First-principles data

Ca2Ni4Ga3Sn [P-4m2] was studied in r2SCAN meta-GGA, where its ε″ (interband, 3 eV) equals 8.0 and its ε″ (interband, 5 eV) equals 6.1. CsTl2ZrBr8 [P2/m] was studied in r²SCAN+rVV10, where its ε″ (interband, 3 eV) equals 0.86 and its ε″ (interband, 5 eV) equals 1.9. SrZnSi [P-6m2] was studied in r2SCAN meta-GGA, where its ε″ (interband, 0.5 eV) equals 14, its ε″ (interband, 0.75 eV) equals 7.5, its ε″ (interband, 1 eV) equals 1.0, its ε″ (interband, 1.25 eV) equals 13, its ε″ (interband, 1.5 eV) equals 11 and its ε″ (interband, 2 eV) equals 18. Ti5VMn4 [P4/mmm] was studied in r2SCAN meta-GGA, where its ε″ (interband, 3 eV) equals 19 and its ε″ (interband, 5 eV) equals 8.6. Within r2SCAN meta-GGA, RuIr2Ga3 [Cmmm] is found to have an ε″ (interband, 0.5 eV) of 29, an ε″ (interband, 0.75 eV) of 16, an ε″ (interband, 1 eV) of 11, an ε″ (interband, 1.25 eV) of 11, an ε″ (interband, 1.5 eV) of 12 and an ε″ (interband, 2 eV) of 13. MgHfRhZn [F-43m] was studied in r2SCAN meta-GGA, where its ε″ (interband, 0.5 eV) equals 38, its ε″ (interband, 0.75 eV) equals 40, its ε″ (interband, 1 eV) equals 36, its ε″ (interband, 1.25 eV) equals 23, its ε″ (interband, 1.5 eV) equals 14 and its ε″ (interband, 2 eV) equals 6.8. Within r2SCAN meta-GGA, CaPt2Sb2 [P21/m] is found to have an ε″ (interband, 0.5 eV) of 79, an ε″ (interband, 0.75 eV) of 48, an ε″ (interband, 1 eV) of 33, an ε″ (interband, 1.25 eV) of 25, an ε″ (interband, 1.5 eV) of 19 and an ε″ (interband, 2 eV) of 12. BaZn11Al [C2/m] was studied in r2SCAN meta-GGA, where its ε″ (interband, 0.5 eV) equals 84, its ε″ (interband, 0.75 eV) equals 69, its ε″ (interband, 1 eV) equals 69, its ε″ (interband, 1.25 eV) equals 63, its ε″ (interband, 1.5 eV) equals 54 and its ε″ (interband, 2 eV) equals 38. Within r2SCAN meta-GGA, ScZr4Pt5Sn5 [R3m] is found to have an ε″ (interband, 3 eV) of 26 and an ε″ (interband, 5 eV) of 9.0. ZnAl2 [Pnma] was studied in r2SCAN meta-GGA, where its ε″ (interband, 3 eV) equals 8.8 and its ε″ (interband, 5 eV) equals 1.4. Within r2SCAN meta-GGA, CrCoNi2 [I-4m2] is found to have an ε″ (interband, 3 eV) of 21 and an ε″ (interband, 5 eV) of 6.1. Within r2SCAN meta-GGA, Mg4Ag2Ga3 [C2/m] is found to have an ε″ (interband, 0.5 eV) of 146, an ε″ (interband, 0.75 eV) of 84, an ε″ (interband, 1 eV) of 56, an ε″ (interband, 1.25 eV) of 41, an ε″ (interband, 1.5 eV) of 33 and an ε″ (interband, 2 eV) of 29. Within r²SCAN+rVV10, Am2Bi [I4/mmm] is found to have an ε″ (interband, 3 eV) of 11 and an ε″ (interband, 5 eV) of 9.1. In3Se2S2 [C2/m] was studied in r²SCAN+rVV10, where its ε″ (interband, 3 eV) equals 4.2 and its ε″ (interband, 5 eV) equals 9.0. Pd7SbAs2 [I4/mmm] was studied in r2SCAN meta-GGA, where its ε″ (interband, 0.5 eV) equals 48, its ε″ (interband, 0.75 eV) equals 75, its ε″ (interband, 1 eV) equals 41, its ε″ (interband, 1.25 eV) equals 25, its ε″ (interband, 1.5 eV) equals 18 and its ε″ (interband, 2 eV) equals 14. Ca3Au2In9 [Immm] was studied in r2SCAN meta-GGA, where its ε″ (interband, 0.5 eV) equals 65, its ε″ (interband, 0.75 eV) equals 63, its ε″ (interband, 1 eV) equals 51, its ε″ (interband, 1.25 eV) equals 38, its ε″ (interband, 1.5 eV) equals 37 and its ε″ (interband, 2 eV) equals 26.